Crystal  Symmetry  Case  Functional  Depth of the valence band maximum below the vacuum level in semilocal DFT [eV]  E_vac − E_CBM (semilocal DFT) [eV]
RbInO  C2/m, #12  (001) face  r2SCAN+rVV10  1.98  1.09